Simulation summary

Compound, Symmetry, Functional, Remark, Alloy formation enthalpy from the P-1 parent compounds Sr5Sb3O12 and Sr5P3O12 [meV atom⁻¹]
Sr5SbP2O12, P2/m, DFT-PBEsol, doubtful: the cell and its end members may not have kept one structure, -64.50